First-principles data

Calculations on an O atom (bonded to 4 Zn; 2.66 Å from the defect) at an O vacancy with one H 2.1 Å away (charge -1; as H on metal; the missing O was bonded to 1 Ga and 2 Zn; the metals nearest to the vacant site are Ga at 1.4 Å, Zn at 1.7 Å, Zn at 1.7 Å, Zn at 2.9 Å and Ga at 3.2 Å) in amorphous Ga-Zn oxide (Ga:Zn = 1:5) with HSE06 on r2SCAN geometries (remark: such values missed their lab check; a learned potential made the glass; metals trap two of the electrons, and in HSE06 such forms are almost never as stable as charge +1) yield a C_Q(¹⁷O) of -1.87 MHz.
Calculations on an Al atom (bonded to 3 Cl, and to 2 F of the surface) of intact adsorbed AlCl3 on (0001) surface of AlN with three fluorine atoms for every four outermost aluminum atoms (surface coverage 1.00 nm⁻²) with HSE06 ΔSCF on r2SCAN+rVV10 geometries (remark: its lab check passed, but had no case like this; the slab has an unscreened polarization field; partly dissociated, with a bond stretched by over 18%; the slab's own field lowers the top's lines by roughly 0.55 eV against the substrate's; at best metastable, as a reacted form is lower; a bond of the surface opens) yield a XPS chemical shift of Al 2p3/2 from the substrate component of 2.43 eV.
With harmonic transition-state theory on rev-vdW-DF2, we obtain for the reaction Al(CH$_{3}$)$_{2}$Cl$_{2}$* + ZrCl$_{3}$* → Zr(CH$_{3}$)Cl$_{3}$* + Al(CH$_{3}$)Cl$_{2}$* on Al-terminated D023-ZrAl$_{3}$(110) (remark: this method missed its lab check on barriers; the saddle is only one stage's, and another may be higher; DFT didn't follow the whole path) a base-10 logarithm of the per-site forward rate constant in s⁻¹ at 200 °C and unit coverages of 5.0, a base-10 logarithm of the per-site forward rate constant in s⁻¹ at 300 °C and unit coverages of 6.2, a base-10 logarithm of the per-site forward rate constant in s⁻¹ at 400 °C and unit coverages of 7.0 and a log10 k$_{b}$ (s⁻¹ per site, unit coverages) at 300 °C of -0.6.
With LDA, we obtain for rutile TiO2 with 1 Ga for Ti and 1 interstitial Li in 16 formula units (lowest arrangement found, stress-free, space group Cm, the ideal rutile cell's axes a ≤ b) (remark: the same calculation in PBEsol on the r2SCAN+rVV10 structure missed its lab check; the rutile cell can't hold a distortion that may lower it) an electronic contribution to the permittivity along a of 6.78, a b-axis optical permittivity of 6.79 and an optical dielectric constant along the c axis of 8.14.
With CCSD(T)//ωB97X-D3(BJ), we obtain for the gas-phase protolysis NbF4I + HI → NbF3I2 + HF (remark: the same calculation in ωB97M-V missed its lab check on activation energies; its basis overbinds saddles with such heavy atoms, so the barrier is probably too low) an enthalpic barrier at 298 K from infinitely separated reactants along the singlet reaction path of 34.8 kJ/mol.
With r²SCAN, we obtain for a Ga atom (neighbours O at 1.88, 1.94, 1.99, 2.14 and 2.19 Å; H at 1.73 Å; nearest metal In at 2.89 Å; 1.73 Å from the defect) at interstitial H (charge -1; as H on metal; nearest metals Ga at 1.7 Å, Ga at 1.9 Å, Ga at 2.8 Å, Ga at 2.9 Å and In at 3.3 Å) in a-In–Ga–Zn–O with cation ratio In:Ga:Zn = 3:2:1 (remark: not checked against measurements; a learned potential made the glass; usually not the lowest form at this charge; without the cell's charged background, about 0.2 eV higher per unit of positive charge; with the core hole its sign may differ) a Ga 1s binding energy shift in the initial-state approximation, relative to the Ga mean in the pristine film of -0.14 eV and a Ga 1s binding energy shift without final-state effects, relative to the same atom in the absence of the defect of -0.24 eV.
Calculations on a single Al adatom at an Mg-substituted B-type step of Al(111), with every second edge atom replaced by Mg with transition-state theory on RPBE with r2SCAN+rVV10's prefactor (remark: the same calculation in r2SCAN+rVV10 missed its lab check on barriers; the added element's arrangement is assumed) yield a rate constant k(25 °C) per path for hops along the step's lower edge of 60000 s⁻¹, a rate constant k(100 °C) per path for hops along the step's lower edge of 2.2e+06 s⁻¹, a rate constant k(250 °C) per path for hops along the step's lower edge of 1.4e+08 s⁻¹ and a rate constant k(400 °C) per path for hops along the step's lower edge of 1.4e+09 s⁻¹.
With LAK on r2SCAN geometries, we obtain for an O atom (bonded to 1 In and 2 Ga; 3.83 Å from the defect) at interstitial H (charge -1; as a hydroxyl; nearest metals Ga at 2.4 Å, In at 2.5 Å, In at 2.6 Å, In at 2.6 Å and In at 2.9 Å) in amorphous In-Ga oxide (In:Ga = 2:1) (remark: such values missed their lab check; a learned potential made the glass; it may ionize in a larger cell; metals trap two of the electrons, and in HSE06 such forms are almost never as stable as charge +1) a C_Q(¹⁷O) of 4.69 MHz.